Relaxed structures from a DFT study of the reaction Ti(N(CH3)2)3(Cp)* → Ti(N(CH3)2)2(Cp)* + N(CH3)2* on Si-terminated C54-TiSi2(111) precovered with 13.2 H per nm²

They can include metastable forms and reference structures, such as a clean host or a free molecule. Learned potentials proposed many of the starting structures, and made any amorphous part.

A slab (H24Si64Ti32), relaxed in rev-vdW-DF2 with the first 40 atoms held:
120
Lattice="13.9682 0 0 -5.9337 13.0041 0 0 0 27.5" pbc="T T F"
Si 10.981 0.555 6
Si 1.509 2.181 6
Si 6.006 3.806 6
Si 10.502 5.432 6
Si 1.03 7.057 6
Si 5.526 8.683 6
Si -3.946 10.308 6
Si 0.551 11.934 6
Si 8.08 1.548 6.934
Si -1.392 3.174 6.934
Si 3.104 4.799 6.934
Si 7.601 6.425 6.934
Si -1.871 8.05 6.934
Si 2.625 9.676 6.934
Si 7.122 11.301 6.934
Si -2.35 12.927 6.934
Ti 13.449 0.798 7.256
Ti 3.977 2.423 7.256
Ti 8.473 4.049 7.256
Ti -0.999 5.674 7.256
Ti 3.498 7.3 7.256
Ti 7.994 8.925 7.256
Ti -1.478 10.551 7.256
Ti 3.019 12.176 7.256
Ti 6.051 0.165 8.19
Ti 10.548 1.791 8.19
Ti 1.076 3.416 8.19
Ti 5.572 5.042 8.19
Ti 10.068 6.667 8.19
Ti 0.597 8.293 8.19
Ti 5.093 9.918 8.19
Ti -4.379 11.544 8.19
Si 1.948 1.04 8.512
Si 6.445 2.666 8.512
Si 10.941 4.291 8.512
Si 1.469 5.917 8.512
Si 5.965 7.542 8.512
Si -3.506 9.168 8.512
Si 0.99 10.793 8.512
Si 5.486 12.419 8.512
Si 8.488 0.461 9.421
Si 13.016 2.076 9.403
Si 3.53 3.708 9.438
Si 8.029 5.313 9.399
Si -1.47 6.952 9.433
Si 3.061 8.549 9.416
Si 7.54 10.212 9.42
Si -1.938 11.816 9.416
Si 4.325 1.321 9.689
Si 8.828 2.937 9.728
Si -0.657 4.547 9.727
Si 3.848 6.161 9.736
Si 8.343 7.817 9.712
Si -1.148 9.435 9.712
Si 3.35 11.059 9.714
Si 7.868 12.674 9.725
Si 10.98 0.645 10.504
Si 1.455 2.32 10.528
Si 0.953 7.118 10.529
Si -4.001 10.399 10.581
Si 6.02 3.87 10.652
Si 10.447 5.503 10.677
Si 5.502 8.77 10.66
Si 0.551 12.023 10.669
Ti 6.283 6.365 10.944
Ti 11.327 3.107 11.022
Ti -3.16 8.014 11.034
Ti 1.318 9.596 11.014
Ti 5.861 11.272 11.049
Ti -3.657 12.902 11.003
Ti 6.82 1.51 11.088
Ti 1.784 4.779 11.065
Ti 3.896 2.502 11.929
Ti -1.14 5.768 11.925
Ti 7.856 8.997 11.94
Si 4.659 0.157 11.989
Ti 13.416 0.811 11.991
Ti 8.459 4.072 12.019
Si 8.605 6.594 11.995
Ti 3.498 7.325 11.991
Si 3.689 9.851 12.028
Ti -1.553 10.62 11.971
Ti 2.923 12.17 11.993
Si 9.264 1.733 12.137
Si -0.241 3.378 12.191
Si 4.326 4.962 12.18
Si -0.7 8.324 12.203
Si 8.467 11.502 12.3
H -2.208 7.208 12.491
H 6.89 10.513 12.486
Si 11.055 0.218 12.831
Si 1.618 1.785 12.821
H 6.876 1.415 12.931
Si 1.142 6.98 12.918
H 8.754 7.729 13.147
H 4.419 1.252 13.229
Si 5.985 7.389 13.216
Si -3.788 10.056 13.19
Si 0.942 10.751 13.232
H 8.824 2.739 13.338
Si 6.138 2.879 13.252
Si 11.006 4.177 13.264
H 3.683 5.984 13.317
H -1.404 9.303 13.327
H 3.567 10.882 13.293
H 7.104 4.152 13.385
H -0.542 11.418 13.428
H 7.838 12.531 13.378
H 12.25 1.026 13.55
H 2.74 2.708 13.502
H 9.531 4.858 13.462
H 4.52 8.074 13.454
H 6.72 8.769 13.504
H 1.63 12.168 13.462
H -2.17 5.513 13.586
H 11.159 3.498 14.593
H 6.201 6.741 14.55
H -3.93 9.447 14.58
H 1.121 10.131 14.586
H 6.156 2.535 14.721
